compound  symmetry  case  functional  result
Ag4In2SnSb  Pmm2  -  PBE  d_max from Sn to its first coordination shell 3.368 angstrom
MoSnTe4  #11  under 1 GPa  PBE+D3(BJ)  d_max from Sn to its first coordination shell 2.984 angstrom; ΔV/V -2.137 %
Si3Ge2Sn  #44  under biaxial strain of +0.5% in the (001) plane  PBE  d_max from Sn to its first coordination shell 2.619 angstrom; strain component in the direction normal to (001) -0.381 %
Sn2InCuO6  #25  ε_[001] = -2.4%, uniaxial  PBEsol  d_max from Sn to its first coordination shell 2.104 angstrom; average lateral strain 0.395 %
CsSnClI2  Pmmm  -0.5% biaxial strain in the (001) plane  PBEsol  d_max from Sn to its first coordination shell 2.703 angstrom; strain component in the direction normal to (001) 0.381 %
SnNa4O3  #9  under biaxial strain of -1.6% in the (100) plane  r²SCAN  d_max from Sn to its first coordination shell 2.035 angstrom; strain component in the direction normal to (100) 1.007 %
SnSiO4  Pnc2  -  PBE  d_max from Sn to its first coordination shell 2.128 angstrom
Sn2MoS6  #12  ε_[100] = -2%, uniaxial  rev-vdW-DF2  d_max from Sn to its first coordination shell 2.606 angstrom; average lateral strain 0.694 %
Cu2FeSnS4  Fmm2  -  PBEsol  d_max from Sn to its first coordination shell 2.485 angstrom
SnSi5C6  C2  at 15 GPa  r²SCAN  d_max from Sn to its first coordination shell 2.089 angstrom; ΔV/V -6.137 %
orthorhombic SnWO4  -  under biaxial strain of +1% in the (100) plane  PBEsol  d_max from Sn to its first coordination shell 2.352 angstrom; strain component in the direction normal to (100) -0.568 %
Sn3SiO8  #12  under biaxial strain of -1% in the (001) plane  r²SCAN  d_max from Sn to its first coordination shell 2.088 angstrom; strain component in the direction normal to (001) 1.136 %
SnGe9  #44  under 4 GPa  PBEsol  d_max from Sn to its first coordination shell 2.584 angstrom; ΔV/V -5.331 %
SnSSe  #8  under biaxial strain of +2.4% in the (100) plane  PBE+D3(BJ)  d_max from Sn to its first coordination shell 2.738 angstrom; strain component in the direction normal to (100) -2.364 %
Al2SnO5  Cmcm  +0.8% biaxial strain in the (001) plane  PBEsol  d_max from Sn to its first coordination shell 2.188 angstrom; strain component in the direction normal to (001) -0.731 %
SnGeSe2  #26  -  rev-vdW-DF2  d_max from Sn to its first coordination shell 2.840 angstrom
SnGeTe4  #36  -  rev-vdW-DF2  d_max from Sn to its first coordination shell 3.078 angstrom
Sn3Si5  #8  ε_[100] = -2.4%, uniaxial  LDA  d_max from Sn to its first coordination shell 2.712 angstrom; average lateral strain 0.528 %
K4SnO4  P-1  -  PBEsol  d_max from Sn to its first coordination shell 1.992 angstrom
SnHf3O8  #38  ε_[001] = +1.5%, uniaxial  PBE  d_max from Sn to its first coordination shell 2.079 angstrom; average lateral strain -0.158 %
SnSi3Ge4  #38  under biaxial strain of +1.2% in the (010) plane  PBE  d_max from Sn to its first coordination shell 2.621 angstrom; strain component in the direction normal to (010) -0.545 %
SrScSn2Si2  Amm2  -  PBEsol  d_max from Sn to its first coordination shell 3.548 angstrom
SnGe  #53  under biaxial strain of +1% in the (001) plane  r²SCAN  d_max from Sn to its first coordination shell 2.836 angstrom; strain component in the direction normal to (001) -0.856 %
SnHgMn2  #47  -  PBE  d_max from Sn to its first coordination shell 3.118 angstrom